DFT results

* pristine m-HfO$_{2}$($\bar{1}$11), ordered monolayer of the phosphonic acid C11H23O3P (R-PO(OH)2 → RPO3H* + H*, R = undec-10-enyl, H* on a surface anion), grafting density 2.29 molecules/nm², 1 per simulation cell: BEEF-vdW on rev-vdW-DF2 geometries (remark: not checked against measurements; protons moved, so the layer isn't quite the equation's product) energy of reaction per attached molecule starting from the unfunctionalised substrate and the gas (negative if downhill) -3.58 eV
* clean Cu(100) single-crystal surface, ordered monolayer of the thiol C2H6S (R-SH → RS* + ½ H2, R = ethyl), grafting density 3.94 molecules/nm², 1 per simulation cell: BEEF-vdW on rev-vdW-DF2 geometries (remark: not checked against measurements; without the metal adatoms that real thiolates bind) energy of reaction per attached molecule starting from the unfunctionalised substrate and the gas (negative if downhill) -1.12 eV
* bare W(110), ordered monolayer of the thiol C6H6S (R-SH → RS* + ½ H2, R = phenyl), 4.72 molecules per nm², 2 per cell: r²SCAN+rVV10 on rev-vdW-DF2 geometries (remark: not checked against measurements) energy of reaction per attached molecule starting from the unfunctionalised substrate and the gas (negative if downhill) -2.89 eV, work function of the unfunctionalized surface 5.02 eV
* clean Mo(110) single-crystal surface, ordered monolayer of the carboxylic acid C5H10O2 (R-COOH → RCOO* + ½ H2, R = butyl), grafting density 4.77 molecules/nm², 1 per simulation cell: optB88-vdW on rev-vdW-DF2 geometries (remark: not checked against measurements; a carboxylate has bent over, and binds through its carbon too) energy of reaction per attached molecule starting from the unfunctionalised substrate and the gas (negative if downhill) -2.71 eV
* H-capped Si(111) (every first-layer Si bearing a single H), ordered monolayer of the alkene C20H40 (Si-H* + R-CH=CH2 → Si-CH2CH2R*, R = octadecyl), grafting density 5.21 molecules/nm², 2 per simulation cell: r²SCAN+rVV10 on rev-vdW-DF2 geometries (remark: not checked against measurements) energy of reaction per attached molecule starting from the unfunctionalised substrate and the gas (negative if downhill) -2.21 eV
* pristine (0001) face of the α polymorph of Al$_{2}$O$_{3}$, ordered monolayer of the amine C4H11N (R-NH2 → RNH2*, R = butyl), grafting density 5.11 molecules/nm², 1 per simulation cell: BEEF-vdW on rev-vdW-DF2 geometries (remark: not checked against measurements) energy of reaction per attached molecule starting from the unfunctionalised substrate and the gas (negative if downhill) -1.41 eV
* clean anatase TiO$_{2}$(101) surface, ordered monolayer of the thiol C2H6S (R-SH → RS* + H*, R = ethyl, H* on a surface anion), grafting density 5.17 molecules/nm², 2 per simulation cell: optB88-vdW on rev-vdW-DF2 geometries (remark: not checked against measurements; protons moved, so the layer isn't quite the equation's product) energy of reaction per attached molecule starting from the unfunctionalised substrate and the gas (negative if downhill) -0.99 eV
* pristine m-WO$_{3}$(001), ordered monolayer of the alcohol C12H26O (R-OH → RO* + H*, R = dodecyl, H* on a surface anion), grafting density 1.84 molecules/nm², 1 per simulation cell: r²SCAN+rVV10 on rev-vdW-DF2 geometries (remark: not checked against measurements; protons moved, so the layer isn't quite the equation's product) energy of reaction per attached molecule starting from the unfunctionalised substrate and the gas (negative if downhill) -2.10 eV